According to r2SCAN, an In atom (bonded to 5 O; 3.42 Å from the defect) at interstitial H (charge -1; as H on metal; nearest metals Zn at 1.7 Å, Ga at 1.8 Å, Zn at 2.7 Å, Ga at 2.9 Å and Zn at 3.0 Å) in non-crystalline InGaZnO₄ (remark: not checked against measurements; a learned potential made the glass; usually not the lowest form at this charge; without the cell's charged background, about 0.2 eV higher per unit of positive charge; with the core hole its sign may differ) has a ΔEB(In 1s, initial state) with respect to the pristine-film In average of 0.17 eV and an In 1s binding energy shift in the initial-state approximation, relative to the same atom without the defect of -0.18 eV.